Crystal	Symmetry	Functional	Calculated bandgap energy [eV]
LuScTe2BrCl	Pmm2, no. 25	r²SCAN+rVV10	0.80
RuSn2	I4/mcm, no. 140	optB86b-vdW	0.00